* amorphous InGaZnO4 (cooled at 3 K/ps), O atom (neighbours Zn at 1.87 Å (which has 3 O), In at 2.15 Å (5 O), In at 2.16 Å (4 O), Zn at 2.40 Å (5 O); 3.57 Å from the defect) at an O vacancy (charge +1; the missing O was bonded to 1 In, 1 Ga and 1 Zn; nearest metals In at 2.0 Å, Zn at 2.0 Å, Ga at 2.6 Å, Ga at 3.2 Å and In at 3.8 Å): LAK on r²SCAN geometries (remark: not checked against measurements; a learned potential made the glass; it may ionize in a larger cell; this form is never the stable one in HSE06) ¹⁷O a_iso -45.1 MHz, ¹⁷O HFC tensor principal value of least magnitude -40.2 MHz, ¹⁷O hyperfine principal value (intermediate in magnitude) -40.4 MHz, principal value of A(¹⁷O) with the largest magnitude -54.6 MHz